formula & functional & result \\
\hline
5e15 cm-3 doped 2H-GaN of thickness 12 µm & PBE bands corrected to HSE06 with PBE electron-phonon scattering, in energy-diffusion and device equations & V$_{BR}$ 1620 V \\
14 µm thick 3C-BN layer doped at 2 × 10¹⁵ cm⁻³ & VASP (PBE) & V$_{BR}$ 4650 V; field giving 10⁴ impact ionizations per electron per centimeter 7.30 MV/cm; hole ionisation threshold energy 6.45 eV \\
1.6 µm of AlGa3As2P2, doped to 1e15 cm⁻³ & VASP (PBE) & V$_{BR}$ 61.1 V; tunneling current density at breakdown (log10) -18.6 A/cm²; electron ionization threshold E$_{th}$ 2.57 eV \\
GaP (2 µm, 1e15 cm⁻³ doping) & VASP (mBJ) & V$_{BR}$ 99.9 V; E(α$_p$ = 10⁴ cm⁻¹) 0.505 MV/cm \\
Al$_3$InP$_4$ (1.25 µm, 1e15 cm⁻³ doping) & VASP (mBJ) & V$_{BR}$ 88.9 V; electron ionization threshold E$_{th}$ 3.56 eV; electron drift speed at breakdown 0.629 10⁷ cm/s \\
20-micron 4H-Al$_3$GaN$_4$ layer with 4E15/cm³ doping & PBE bands corrected to HSE06 with PBE electron-phonon scattering, in energy-diffusion and device equations & V$_{BR}$ 7210 V \\
Al$_3$GaAsSb$_3$ (0.96 µm, 1e15 cm⁻³ doping) & VASP (mBJ) & V$_{BR}$ 31.8 V; electron ionization threshold E$_{th}$ 2.72 eV; electron drift speed at breakdown 0.471 10⁷ cm/s \\
7e15 cm-3 doped 2H-AlN of thickness 5 µm & Quantum ESPRESSO (PBE) & V$_{BR}$ 2450 V; peak electric field at breakdown 5.26 MV/cm; tunneling current density at breakdown (log10) -5.83 A/cm²; electron drift speed at breakdown 0.892 10⁷ cm/s \\
1.4 µm of Ga3InP4, doped to 3e16 cm⁻³ & VASP (mBJ) & V$_{BR}$ 66.9 V; electron ionization threshold E$_{th}$ 3.24 eV \\
AlIn$_3$P$_4$ (1.15 µm, 1e15 cm⁻³ doping) & diode avalanche simulation with ionisation coefficients from HSE06-matched PBE bands and PBE phonons & V$_{BR}$ 69.7 V \\
10 µm thick 4H-C layer doped at 1 × 10¹⁶ cm⁻³ & VASP (mBJ) & V$_{BR}$ 2320 V; field giving 10⁴ impact ionizations per electron per centimeter 6.45 MV/cm; hole ionisation threshold energy 7.29 eV \\
20 µm of 2H-AlGa3N4, doped to 2.4e16 cm⁻³ & VASP (mBJ) & V$_{BR}$ 2230 V; peak electric field at breakdown 4.65 MV/cm; tunneling current density at breakdown (log10) -6.96 A/cm²; hole ionisation threshold energy 5.23 eV \\
10 µm wurtzite SiC layer with a doping concentration of 1×10¹⁶ cm⁻³ & Quantum ESPRESSO (PBE) & V$_{BR}$ 782 V; hole ionisation threshold energy 3.59 eV \\
10 µm thick 3C-BP layer doped at 3.5 × 10¹⁵ cm⁻³ & VASP (mBJ) & V$_{BR}$ 527 V; field giving 10⁴ impact ionizations per electron per centimeter 1.00 MV/cm; electron drift speed at breakdown 1.26 10⁷ cm/s \\
Al$_3$InAsP$_3$ (1.5 µm, 1e15 cm⁻³ doping) & VASP (mBJ) & V$_{BR}$ 97.8 V; electron ionization threshold E$_{th}$ 3.60 eV; electron drift speed at breakdown 0.605 10⁷ cm/s \\
0.7 µm of AlAs, doped to 1e15 cm⁻³ & diode avalanche simulation with ionisation coefficients from HSE06-matched PBE bands and PBE phonons & V$_{BR}$ 34.6 V \\